DFT results

reaction RhCp(CO)2* → Rh(cyclo[CCHCHCHCH])(CO)2* + H* on Rh(111) precovered with 5.7 CO per nm², in-plane cell area 1.57 nm² by harmonic transition-state theory on RPBE//rev-vdW-DF2 (remark: the barrier may be too high, as the path starts above the reactants' lowest state) => log10 of the forward rate constant in s⁻¹ (200 °C) -0.5, log10 of the forward rate constant in s⁻¹ (300 °C) 1.8, log10 of the forward rate constant in s⁻¹ (400 °C) 3.4, log10 of the backward rate constant in s⁻¹ (300 °C, per site at unit coverages) 4.0, log10 of the reaction probability per collision from the gas (300 °C, if the layer doesn't block it) -7.8
ring opening of adsorbed cyclo[CCCH2CHCCCHCH2] to CCHCH2CCCH2CHC* on Ir(211) by harmonic transition-state theory on RPBE//rev-vdW-DF2 => log10 of the forward rate constant in s⁻¹ (200 °C) 3.9, log10 of the forward rate constant in s⁻¹ (300 °C) 5.6, log10 of the forward rate constant in s⁻¹ (400 °C) 6.8, log10 of the backward rate constant in s⁻¹ (300 °C) 3.9
dissociation of adsorbed MoO2F into adsorbed MoO2 and F on Mo(110) by harmonic transition-state theory on RPBE//rev-vdW-DF2 => log10 of the forward rate constant in s⁻¹ (200 °C) 3.6, log10 of the forward rate constant in s⁻¹ (300 °C) 5.0, log10 of the forward rate constant in s⁻¹ (400 °C) 6.1, log10 of the backward rate constant in s⁻¹ (300 °C, per site at unit coverages) 8.3
the reaction Al(hfac)Cl* → AlCl* + hfac* on Al-terminated θ-CuAl2(001), hfac: hexafluoroacetylacetonate by harmonic transition-state theory on rev-vdW-DF2 (remark: this method missed its lab check on barriers; DFT didn't follow the whole path) => log10 of the forward rate constant in s⁻¹ (200 °C) 4.5, log10 of the forward rate constant in s⁻¹ (300 °C) 6.0, log10 of the forward rate constant in s⁻¹ (400 °C) 7.0
MoO2(NH)Br* dissociation to MoO2NBr* and H* on the Mo/N termination of β-Mo2N(001) by harmonic transition-state theory on optB88-vdW//rev-vdW-DF2 (remark: the same calculation in rev-vdW-DF2 missed its lab check on barriers; the program warned about an electronic state) => log10 of the forward rate constant in s⁻¹ (200 °C) -2.6, log10 of the forward rate constant in s⁻¹ (300 °C) 0.2, log10 of the forward rate constant in s⁻¹ (400 °C) 2.2
transfer of one Cl atom from SiCl3N(C(CH3)(NCH(CH3)2))(CH(CH3)2)* to the Si-terminated CoSi2(111) surface, leaving SiCl2N(C(CH3)(NCH(CH3)2))(CH(CH3)2)* by harmonic transition-state theory on optB88-vdW//rev-vdW-DF2 (remark: the same calculation in rev-vdW-DF2 missed its lab check on barriers; a lower, chelated state may have been missed) => log10 of the forward rate constant in s⁻¹ (200 °C) -0.3, log10 of the forward rate constant in s⁻¹ (300 °C) 1.9, log10 of the forward rate constant in s⁻¹ (400 °C) 3.5
reaction Ti(CH3NCH2)(N(CH3)2)* → Ti(N(CH3)2)* + CH3NCH2* on Si-terminated TiSi(210) (axes b < c < a) by harmonic transition-state theory on optB88-vdW//rev-vdW-DF2 (remark: the same calculation in rev-vdW-DF2 missed its lab check on barriers; the saddle has no imaginary mode on a rigid slab) => log10 of the forward rate constant in s⁻¹ (200 °C) -1.2, log10 of the forward rate constant in s⁻¹ (300 °C) 1.3, log10 of the forward rate constant in s⁻¹ (400 °C) 3.1, log10 of the backward rate constant in s⁻¹ (300 °C, per site at unit coverages) 10.9
the reaction H2O* + F* → HF* + OH* on Ru(0001) by harmonic transition-state theory on r2SCAN+rVV10//rev-vdW-DF2 (remark: the same calculation in rev-vdW-DF2 missed its lab check on barriers; a lower minimum lies just before the saddle) => log10 of the forward rate constant in s⁻¹ (200 °C, per site at unit coverages) 9.7, log10 of the forward rate constant in s⁻¹ (300 °C, per site at unit coverages) 10.2, log10 of the forward rate constant in s⁻¹ (400 °C, per site at unit coverages) 10.6
AlH(CH3)2F* + TaF4* → Al(CH3)2F* + TaHF4* step on the (110) surface of Al3Ta with Al termination by harmonic transition-state theory on rev-vdW-DF2 (remark: this method missed its lab check on barriers; no saddle, as the path falls straight to the products) => log10 of the forward rate constant in s⁻¹ (200 °C, per site at unit coverages) 8.0, log10 of the forward rate constant in s⁻¹ (300 °C, per site at unit coverages) 8.6, log10 of the forward rate constant in s⁻¹ (400 °C, per site at unit coverages) 9.0, log10 of the backward rate constant in s⁻¹ (300 °C, per site at unit coverages) 10.1
the reaction Mo(CO)* → Mo* + CO* on Si-terminated tetragonal MoSi2(112) by harmonic transition-state theory on RPBE//rev-vdW-DF2 => log10 of the forward rate constant in s⁻¹ (200 °C) -2.2, log10 of the forward rate constant in s⁻¹ (300 °C) 0.2, log10 of the forward rate constant in s⁻¹ (400 °C) 2.0, log10 of the backward rate constant in s⁻¹ (300 °C, per site at unit coverages) 12.3
dissociation of adsorbed CH3 into CH2* and H* on Si-terminated C54 TiSi2(111) by harmonic transition-state theory on rev-vdW-DF2 (remark: this method missed its lab check on barriers) => log10 of the forward rate constant in s⁻¹ (200 °C) 4.6, log10 of the forward rate constant in s⁻¹ (300 °C) 6.0, log10 of the forward rate constant in s⁻¹ (400 °C) 7.0, log10 of the backward rate constant in s⁻¹ (300 °C, per site at unit coverages) 8.6
the reaction WCl5* + BH2* → WCl4* + BH2Cl* on W(110) by harmonic transition-state theory on r2SCAN+rVV10//rev-vdW-DF2 (remark: the same calculation in rev-vdW-DF2 missed its lab check on barriers; only an estimate, as no saddle converged) => log10 of the forward rate constant in s⁻¹ (200 °C, per site at unit coverages) 8.2, log10 of the forward rate constant in s⁻¹ (300 °C, per site at unit coverages) 8.7, log10 of the forward rate constant in s⁻¹ (400 °C, per site at unit coverages) 9.1, log10 of the backward rate constant in s⁻¹ (300 °C, per site at unit coverages) 10.0
surface decomposition of Al(C2H5)* to Al* + C2H5* on the mixed Al/Rh termination of RhAl(110) by harmonic transition-state theory on RPBE//rev-vdW-DF2 => log10 of the forward rate constant in s⁻¹ (200 °C) -6.9, log10 of the forward rate constant in s⁻¹ (300 °C) -3.6, log10 of the forward rate constant in s⁻¹ (400 °C) -1.3, log10 of the backward rate constant in s⁻¹ (300 °C, per site at unit coverages) 7.7
the reaction Ti(CH3NCH2)* → Ti* + CH3NCH2* on Al-terminated γ-TiAl(110) by harmonic transition-state theory on RPBE//rev-vdW-DF2 (remark: the surface itself rearranges; a much lower path may exist) => log10 of the forward rate constant in s⁻¹ (200 °C) -7.0, log10 of the forward rate constant in s⁻¹ (300 °C) -3.5, log10 of the forward rate constant in s⁻¹ (400 °C) -1.1, log10 of the backward rate constant in s⁻¹ (300 °C, per site at unit coverages) 8.2
the reaction CH3CH2CH2C* → CH3CH2CHC* + H* on Al-terminated RuAl(100) by harmonic transition-state theory on optB88-vdW//rev-vdW-DF2 (remark: the same calculation in rev-vdW-DF2 missed its lab check on barriers) => log10 of the forward rate constant in s⁻¹ (200 °C) 8.2, log10 of the forward rate constant in s⁻¹ (300 °C) 9.0, log10 of the forward rate constant in s⁻¹ (400 °C) 9.6, log10 of the backward rate constant in s⁻¹ (300 °C, per site at unit coverages) 8.3
the reaction CH4* → CH3* + H* on Al/Ni-terminated NiAl(110) precovered with 12.8 Al per nm², 0.94 nm² cell by harmonic transition-state theory on rev-vdW-DF2 (remark: this method missed its lab check on clean surfaces' barriers) => log10 of the forward rate constant in s⁻¹ (200 °C) -4.8, log10 of the forward rate constant in s⁻¹ (300 °C) -2.2, log10 of the forward rate constant in s⁻¹ (400 °C) -0.4, log10 of the reaction probability per collision from the gas (300 °C) -13.3
reaction Ir(EtCp)(cod)* + H* → Ir(cod)* + EtCpH* on Si-terminated IrSi(011) (axes b < a < c), EtCpH: 1-ethylcyclopentadiene, cod: 1,5-cyclooctadiene by harmonic transition-state theory on RPBE//rev-vdW-DF2 (remark: the path may rise further; the barrier may be far too high, as the path may not begin at the reactant's lowest pose; only an estimate, as no saddle converged) => log10 of the forward rate constant in s⁻¹ (200 °C, per site at unit coverages) -6.2, log10 of the forward rate constant in s⁻¹ (300 °C, per site at unit coverages) -3.0, log10 of the forward rate constant in s⁻¹ (400 °C, per site at unit coverages) -0.8, log10 of the backward rate constant in s⁻¹ (300 °C, per site at unit coverages) -20.2
elementary step CH3C(N)NCH(CH2)CH2* → CH3C(N)NCH(CH)CH2* + H* at the Al/Co-terminated (110) surface of CoAl by harmonic transition-state theory on RPBE//rev-vdW-DF2 => log10 of the forward rate constant in s⁻¹ (200 °C) 8.7, log10 of the forward rate constant in s⁻¹ (300 °C) 9.5, log10 of the forward rate constant in s⁻¹ (400 °C) 10.1, log10 of the backward rate constant in s⁻¹ (300 °C, per site at unit coverages) 7.5
decomposition SiHF* → SiF* + H* over MnP-structured RhSi (011), Si termination, axes b < a < c by harmonic transition-state theory on rev-vdW-DF2 (remark: this method missed its lab check on barriers) => log10 of the forward rate constant in s⁻¹ (200 °C) 8.5, log10 of the forward rate constant in s⁻¹ (300 °C) 9.2, log10 of the forward rate constant in s⁻¹ (400 °C) 9.7, log10 of the backward rate constant in s⁻¹ (300 °C, per site at unit coverages) 9.8
reaction Ir(acac)2* + H* → Ir(acac)* + Hacac* on Al/Ir-terminated IrAl(110), Hacac: acetylacetone (enol), acac: acetylacetonate by harmonic transition-state theory on rev-vdW-DF2 (remark: this method missed its lab check on barriers; the barrier may be far too high, as the path may not begin at the reactant's lowest pose; DFT didn't follow the whole path) => log10 of the forward rate constant in s⁻¹ (200 °C, per site at unit coverages) -11.5, log10 of the forward rate constant in s⁻¹ (300 °C, per site at unit coverages) -7.1, log10 of the forward rate constant in s⁻¹ (400 °C, per site at unit coverages) -4.0, log10 of the backward rate constant in s⁻¹ (300 °C, per site at unit coverages) -4.5
surface reaction CH2NH2_ads → CH2_ads + NH2_ads on NiSi2(111), Si termination by harmonic transition-state theory on optB88-vdW//rev-vdW-DF2 (remark: the same calculation in rev-vdW-DF2 missed its lab check on barriers) => log10 of the forward rate constant in s⁻¹ (200 °C) 3.6, log10 of the forward rate constant in s⁻¹ (300 °C) 5.2, log10 of the forward rate constant in s⁻¹ (400 °C) 6.3, log10 of the backward rate constant in s⁻¹ (300 °C, per site at unit coverages) 1.6
the reaction SiH3* → SiH2* + H* on Si-terminated TaSi2(10-12) by harmonic transition-state theory on r2SCAN+rVV10//rev-vdW-DF2 (remark: the same calculation in rev-vdW-DF2 missed its lab check on barriers) => log10 of the forward rate constant in s⁻¹ (200 °C) 11.6, log10 of the forward rate constant in s⁻¹ (300 °C) 11.9, log10 of the forward rate constant in s⁻¹ (400 °C) 12.0, log10 of the backward rate constant in s⁻¹ (300 °C, per site at unit coverages) 8.3
surface step NH3* + O* → NH2* + OH* on δ-Ni2Si(100) terminated by Ni, with Miller indices referred to axes b < a < c by harmonic transition-state theory on rev-vdW-DF2 (remark: this method missed its lab check on barriers) => log10 of the forward rate constant in s⁻¹ (200 °C, per site at unit coverages) 5.7, log10 of the forward rate constant in s⁻¹ (300 °C, per site at unit coverages) 6.7, log10 of the forward rate constant in s⁻¹ (400 °C, per site at unit coverages) 7.4, log10 of the backward rate constant in s⁻¹ (300 °C, per site at unit coverages) 8.0
dissociation of adsorbed BH2 into adsorbed BH and H on Cu(111) by harmonic transition-state theory on r2SCAN+rVV10//rev-vdW-DF2 (remark: the same calculation in rev-vdW-DF2 missed its lab check on barriers) => log10 of the forward rate constant in s⁻¹ (200 °C) 8.2, log10 of the forward rate constant in s⁻¹ (300 °C) 9.1, log10 of the forward rate constant in s⁻¹ (400 °C) 9.7, log10 of the backward rate constant in s⁻¹ (300 °C, per site at unit coverages) 10.9